| crystal | space group | system | method | result |
|---|---|---|---|---|
| C | Fd-3m | Zr on C's site, charge -1, spin 1/2, about D2d symmetry | PBEsol on HSE06 geometries | spin population summed over all C atoms 0.62 electrons; spin population summed over all Zr atoms 0.38 electrons |
| β-Si3N4 | P63/m | C on Si's site next to Hf on Si's site, charge +1, spin 1/2, about C1 symmetry | DD-PBE0 on HSE06 geometries | spin population summed over all C atoms 0.00 electrons; spin population summed over all Hf atoms -0.01 electrons; spin population summed over all N atoms 0.98 electrons; spin population summed over all Si atoms 0.02 electrons |